Ba2LuHfHO5 [Cmcm]; r2SCAN; formation enthalpy -3.16 eV per atom
La3DyNi4 [P3m1, No. 156]; r2SCAN; ρ 6.72 g cm⁻³; signed distance to the hull of all other phases (positive above) 54 meV/atom; electronic DOS g(E_F) 1.05 per eV per atom
Ti16Ge8O47Se [P1], no spin; HSE06; formation enthalpy -2.62 eV per atom
CaYGe3 [Pmmn, No. 59]; r2SCAN; ρ 5.10 g cm⁻³; signed distance to the hull of all other phases (positive above) 59 meV/atom; cohesive energy per atom 4.24 eV per atom; electronic DOS g(E_F) 0.26 per eV per atom
PbGa8Ti7O28 [P1, No. 1]; HSE06; calculated SOC-corrected band gap 4.14 eV; ρ 4.51 g cm⁻³; signed distance to the hull of all other phases (positive above) 98 meV/atom
KLaCo3Ge3 [P4/nmm]; r2SCAN+rVV10; total magnetic moment per atom 0.00 Bohr magnetons per atom
CaPbZnGa2GeO8 [Pc]; HSE06; calculated energy band gap 4.88 eV
MgTe [Pnma, No. 62]; rev-vdW-DF2; ρ 3.76 g cm⁻³ [measured: MgTe (wurtzite, P63mc): density 3.85 g/cm³]
HfZr2WC4 [R-3m], (01-18) surface; r2SCAN; work function φ 3.54 eV
CsAgHfTe2S [P21/m], (21-1) surface; r2SCAN+rVV10; surface formation energy 0.41 J/m^2
C53O [R3m], (10-14) surface; r2SCAN (remark: may be polar); surface formation energy 3.89 J/m^2
YB4 [P4/mbm], (111) surface; r2SCAN; work function φ 3.14 eV [measured: YB4 (phase not stated): work function 3.45 eV (1890 K, effective work function, approximate, thermionic emission)]
ordered Cu2Se0.375S0.625 [P1, No. 1]; r2SCAN; total magnetic moment per atom 0.00 Bohr magnetons per atom
ZnSiN2 [Pmc21, No. 26]; HSE06; formation enthalpy -0.82 eV per atom
BaIn4O7 [C2/c, No. 15]; HSE06; calculated E_g^dir 3.06 eV; calculated SOC-corrected band gap 3.06 eV
Tl3Sc5O12 [Pm, No. 6]; r2SCAN; atomic volume 12.1 Å^3/atom